Computed values

With DFT (PBE), we obtain for a 2D form of SnTiSe₄ (biaxially strained in plane by +4.8%) a mean distance to the nearest neighbour of 2.650 Å, a height between the outermost atoms of 3.001 Å, a shortest distance from Sn to its first shell of neighbours of 2.755 Å and a longest distance from Sn to its first shell of neighbours of 2.840 Å. Calculations on GaZnMg in I4̄m2, #119 (in the unit cell of MgCdGa) with DFT (PBEsol) yield a mean distance to the nearest neighbour of 2.814 Å and a mean distance from the Zn site to its 6 nearest neighbours of 2.881 Å. Calculations on InS in C2/m, #12 (in the unit cell of InSe) with PBE+D3(BJ) yield a mean distance to the nearest neighbour of 2.585 Å and a mean distance from the S site to its 3 nearest neighbours of 2.614 Å. With DFT (PBE), we obtain for ZnCNi₃ in Pm3̄m, #221 (ε_biax = +3% in the (001) plane, all other strains zero) a mean distance to the nearest neighbour of 2.071 Å, a shortest distance from Zn to its first shell of neighbours of 2.705 Å and a longest distance from Zn to its first shell of neighbours of 2.745 Å. With DFT (PBEsol), we obtain for W₂LiNaO₄ in C2/m, #12 (+4.5% [010] uniaxial strain, lateral dimensions fixed) a mean distance to the nearest neighbour of 2.127 Å, a shortest distance from W to its first shell of neighbours of 2.090 Å and a longest distance from W to its first shell of neighbours of 2.172 Å. With DFT (PBE), we obtain for a sheet of Ti3Se5S a mean distance to the nearest neighbour of 2.500 Å, a height between the outermost atoms of 3.121 Å, a lattice constant a of 6.091 Å and a mean distance from the Ti site to its 6 nearest neighbours of 2.543 Å. Calculations on HfSnZn₂O₆ in R3, #146 (in the unit cell of Zn₂SnGeO₆) with DFT (PBE) yield a mean distance to the nearest neighbour of 1.974 Å and a mean distance from the Hf site to its 6 nearest neighbours of 2.065 Å. With DFT (PBEsol), we obtain for Hf₂ScLaO₇ in C2, #5 (+1.6% [010] uniaxial strain, lateral dimensions fixed) a mean distance to the nearest neighbour of 2.011 Å, a shortest distance from O to its first shell of neighbours of 1.956 Å and a longest distance from O to its first shell of neighbours of 2.285 Å. Calculations on Ni₂La₃B₂N₃ in I4/mmm, #139 (ε_biax = +2.4% in the (001) plane, all other strains zero) with r2SCAN meta-GGA yield a mean distance to the nearest neighbour of 2.049 Å, a shortest distance from La to its first shell of neighbours of 2.556 Å and a longest distance from La to its first shell of neighbours of 2.721 Å. With DFT (PBE), we obtain for Sc3AlO6 in R3 (on the lattice of AlIn3O6) a mean distance to the nearest neighbour of 2.049 Å and a mean distance from the Sc site to its 6 nearest neighbours of 2.193 Å. Calculations on Pb₄Pt in Ccce, #68 (in the unit cell of PtSn₄) with r2SCAN meta-GGA yield a mean distance to the nearest neighbour of 2.789 Å and a mean distance from the Pb site to its 4 nearest neighbours of 2.931 Å. With DFT (PBEsol), we obtain for NaIO₂F₂ in Cmcm, #63 (ε_biax = +2.4% in the (010) plane, all other strains zero) a mean distance to the nearest neighbour of 1.973 Å, a shortest distance from Na to its first shell of neighbours of 2.342 Å and a longest distance from Na to its first shell of neighbours of 2.425 Å. With r2SCAN meta-GGA, we obtain for a 2D form of BiSbSe₂Te (biaxially strained in plane by +1%) a mean distance to the nearest neighbour of 2.916 Å, a height between the outermost atoms of 7.133 Å, a shortest distance from Sb to its first shell of neighbours of 2.830 Å and a longest distance from Sb to its first shell of neighbours of 3.174 Å. Calculations on ordered Ge₀.₃₇₅Si₀.₆₂₅ in Amm2, #38 (ε_biax = +4.5% in the (001) plane, all other strains zero) with r2SCAN meta-GGA yield a mean distance to the nearest neighbour of 2.447 Å, a shortest distance from Ge to its first shell of neighbours of 2.458 Å and a longest distance from Ge to its first shell of neighbours of 2.480 Å. With DFT (PBE), we obtain for SiO₂ in I4₁/amd, #141 (-2.4% [100] uniaxial strain, lateral dimensions fixed) a mean distance to the nearest neighbour of 1.761 Å, a shortest distance from Si to its first shell of neighbours of 1.759 Å and a longest distance from Si to its first shell of neighbours of 1.797 Å. Calculations on NaVSe2 in R-3m (on the lattice of NaInSe2) with DFT (PBEsol) yield a mean distance to the nearest neighbour of 2.771 Å and a mean distance from the V site to its 6 nearest neighbours of 2.643 Å. Calculations on a 2D form of TaTeSe (in the unit cell of MoTeSe) with r2SCAN meta-GGA yield a mean distance to the nearest neighbour of 2.627 Å, a height between the outermost atoms of 3.942 Å and a mean distance from the Ta site to its 6 nearest neighbours of 2.676 Å. With DFT (PBE), we obtain for CaFCl in P6₃/mmc, #194 (+1.5% [11̄00] uniaxial strain, lateral dimensions fixed) a mean distance to the nearest neighbour of 2.549 Å, a shortest distance from F to its first shell of neighbours of 2.281 Å and a longest distance from F to its first shell of neighbours of 2.288 Å. Calculations on orthorhombic SiP2 in Pbam (+3% shear strain between [010] and [001]) with r²SCAN+D3(BJ) yield a mean distance to the nearest neighbour of 2.240 Å, a shortest distance from P to its first shell of neighbours of 2.232 Å and a longest distance from P to its first shell of neighbours of 2.327 Å. Calculations on In6PtGe2O9 in Fm-3m (+1.5% biaxial strain in the (001) plane, other dimensions held) with DFT (PBE) yield a mean distance to the nearest neighbour of 2.070 Å, a shortest distance from O to its first shell of neighbours of 1.790 Å and a longest distance from O to its first shell of neighbours of 2.682 Å. Calculations on V₂Nb₂CN₃ in Imm2, #44 (+3% [001] uniaxial strain, lateral dimensions fixed) with r2SCAN meta-GGA yield a mean distance to the nearest neighbour of 2.138 Å, a shortest distance from Nb to its first shell of neighbours of 2.151 Å and a longest distance from Nb to its first shell of neighbours of 2.244 Å. Calculations on Co₅Fe in P2/m, #10 (strained +1.2% in shear between [010] and [001]) with DFT (PBEsol) yield a mean distance to the nearest neighbour of 2.438 Å, a shortest distance from Fe to its first shell of neighbours of 2.458 Å and a longest distance from Fe to its first shell of neighbours of 2.493 Å. Calculations on a 2D form of Mo₂WS₄TeSe (biaxially strained in plane by +1.5%) with DFT (PBEsol) yield a mean distance to the nearest neighbour of 2.444 Å, a height between the outermost atoms of 3.660 Å, a shortest distance from Mo to its first shell of neighbours of 2.387 Å and a longest distance from Mo to its first shell of neighbours of 2.715 Å. With DFT (PBEsol), we obtain for Na2Zn2SiSe in P4mm (+3% biaxial strain in the (001) plane, other dimensions held) a mean distance to the nearest neighbour of 2.710 Å, a shortest distance from Se to its first shell of neighbours of 2.807 Å and a longest distance from Se to its first shell of neighbours of 3.127 Å.